DFT results

Task: estimate the DFT-HSE06 result for a neutral missing silicon atom (VSi) in BeNi2Si (P4/mmm) (32-atom simulation cell).
Answer: density of states N(E) averaged over approximately EF ± 0.4 eV 0.347 states/eV per atom

Q: What does PBE0 give for indium replacing zinc (InZn) in ZnCdTe2 (R3m) (substitution level 1/7)?
A: The largest local spin magnetic moment μ_spin is 0.136 μB.

Q: What does HSE12s give for YNi2In(10-10) (P6_3/mmc) (11.3-Å-thick slab)?
A: The density of states N(E) averaged over approximately EF ± 0.2 eV is 0.602 states/eV per atom.

Task: estimate the MACE-MPA-0 (machine-learned potential) result for TiMn2Ga3 (Cmmm) (remark: without LO-TO splitting).
Answer: highest phonon wavenumber at q = 0 (without LO–TO splitting) 262 cm⁻¹

Q: What does LDA+U give for zinc replacing germanium (ZnGe) in scheelite ZrGeO4 (substitution level 1/4)?
A: The net spin magnetic moment per cell is 2 μB and the largest local spin magnetic moment μ_spin is 0.242 μB.

Task: estimate the DFT-r2SCAN result for a neutral missing magnesium atom (VMg) (14-fold site) in Mg4Pt2PdAu (R-3m) (32-atom simulation cell, with respect to the elemental phases) (remark: doubtful).
Answer: defect formation enthalpy ΔHf 2.68 eV

Task: estimate the BLYP result for Sc2Ir3Zn(10-10) (P-3m1) (11.5-Å-thick slab).
Answer: surface energy γ 1.80 J/m^2

Q: What does DFT-HSE06 give for Sc4HfN4(10-11) (R-3m) (11.0-Å-thick slab) (remark: doubtful: it includes the strain energy of another functional's geometry)?
A: The surface energy γ is 2.33 J/m^2.

Task: estimate the MVS result for Cr2GaC MAX phase (P63/mmc).
Answer: density of states N(E) averaged over approximately EF ± 0.4 eV 0.928 states/eV per atom

Task: estimate the DFT-HSE06 result for Sr4Au2N(100) (I4/mmm) (7.6-Å-thick slab).
Answer: calculated energy band gap 0.00 eV

Task: estimate the HISS result for a neutral missing gallium atom (VGa) in Zr2Ni4GaSb (P-3m1) (32-atom simulation cell).
Answer: density of states N(E) averaged over approximately EF ± 0.4 eV 0.402 states/eV per atom

Task: estimate the vdW-DF-C09 result for a neutral missing hafnium atom (VHf) in HfAgZn (I4mm) (27-atom simulation cell, with respect to the elemental phases) (remark: doubtful: it includes the strain energy of another functional's geometry).
Answer: defect formation enthalpy ΔHf 2.22 eV